Calculated properties

Mg on an interfacial Si site (coincidence interface, Si-terminated CoSi2(111) / N-terminated WC-type TaN(0001)), solute occupying the most compressed Si site, one per 0.86 nm², surface cells matched 7:12, rotated by 10.9°, TaN strained -2.2% and -2.2% by r2SCAN (remark: not checked against measurements; an idealized interface, with no sites tried inside the TaN; a lower structure may exist; the clean interface may be only metastable) => solute segregation energy, referenced to a substitutional site in bulk CoSi2 (negative values favour segregation) -1.04 eV
Cu substituting for Si at the Σ3 (112)[1-10] symmetric tilt boundary in fluorite CoSi2, Si-site substitution at the site of greatest compression, GB area per solute 1.04 nm² by r2SCAN (remark: not checked against measurements) => solute segregation energy, referenced to a substitutional site in bulk CoSi2 (negative values favour segregation) -0.80 eV